Simulation summary

crystal & space group & theory & average high-frequency dielectric constant & zero-frequency electronic refractive index (directional average) & linear birefringence (e-ray index minus o-ray index) \\
\hline
MgCdAl₄O₈ & F4̄3m, No. 216 & PBEsol+D4 & 3.412 & 1.847 & 0.000 \\